formula & space group & system & functional & result \\
\hline
AuCu3-type LaPd$_3$ & - & - & BEEF-vdW & magnetic moment 0.00 Bohr magnetons per atom \\
ThRu3Si2 & P6/mmm & compare: mixture & PBEsol & V$_{PBEsol}$ 16.08 Å^3/atom; PBEsol formation energy -0.750 eV/atom \\
10^20.22 cm⁻³ Ga-doped germanium grown at a temperature of 900 °C & - & - & our DFT code (r2SCAN) & log10 of the hole concentration in cm⁻³ 20.22; supersaturation Δμ -0.604 eV \\
threefold vacancy beside Ti and Al in polar HfO2 at Δμ(O) = −4 eV & - & - & VASP (HSE06 single points, Freysoldt) & thermal trap depth of the first electron 2.81 eV; optical detrapping energy of the first captured electron 3.78 eV; defect correlation energy U 1.18 eV; E$_B$ 1.61 eV \\
Lu$_5$Ir$_2$ & #15 & - & r2SCAN & magnetic moment 0.00 Bohr magnetons per atom \\
TlPd$_2$Se$_3$ (0001) & #164 & - & r2SCAN+rVV10 & surface formation energy 0.27 J m⁻² \\
RbIF$_4$ & #140 & H interstitial & the study of a defect (r2SCAN+rVV10, against HSE06's band edges) & defect formation energy (DFE) with E$_F$ at the center of the band gap, under defect-favoring growth conditions 2.04 eV; formation energy of H_i⁺ at the VBM relative to H$_2$ gas -1.20 eV \\
Lu$_5$Pt$_2$Sn & #140 & - & r2SCAN & magnetic moment 0.00 Bohr magnetons per atom \\
ZnAl$_2$Se$_2$S$_2$ & #115 & - & r2SCAN+rVV10 & crystal density 3.54 g/cm^3; energy of cohesion 3.90 eV/atom \\
Th$_2$N$_3$H (11-22) & #156 & - & r2SCAN+rVV10 & surface formation energy 1.09 J m⁻² \\
NbIr3 & Pm-3m & (111) surface & r2SCAN & E$_{vac}$ − E$_F$ 5.26 eV \\
Rb$_3$WO$_4$F & #140 & - & PBEsol, of the electrons alone, at long wavelengths & optical index n 1.622; double refraction 0.009 \\
LiCa & #221 & - & r2SCAN & E$_{form}$ 0.00 eV/atom \\
MgBeSe$_2$ & #122 & - & r2SCAN+rVV10 & crystal density 3.76 g/cm^3; energy above the convex hull of competing phases 53 meV atom⁻¹; energy of cohesion 3.93 eV/atom \\
CaLaNi$_4$ & #166 & - & r2SCAN & magnetic moment 0.00 Bohr magnetons per atom \\
ScIr$_4$In$_4$ & #119 & - & r2SCAN & crystal density 12.94 g/cm^3; energy above the convex hull of competing phases 14 meV atom⁻¹; energy of cohesion 5.14 eV/atom; density of states at the Fermi level 0.24 per eV per atom \\